1. Ge2 S1 Se3 (space group Cm, No. 8), -1.2% biaxial strain in the (001) plane: PBEsol+D3(BJ) calculated band-gap energy 0.41 eV
2. As1 Ga1 (space group P4$_{2}$/mnm, No. 136): PBEsol lowest zone-centre optic mode frequency (negative when imaginary) 15.12 1/cm
3. Ca4 O1 S3 (space group Pmn2$_{1}$, No. 31), +1.2% shear strain between [100] and [010]: PBE0 lowest zone-centre optic mode frequency (negative when imaginary) 48.03 1/cm
4. NbMo3Pd8 (space group C2/m): r2SCAN (remark: without LO-TO splitting) highest-frequency Γ mode without LO–TO splitting 227 1/cm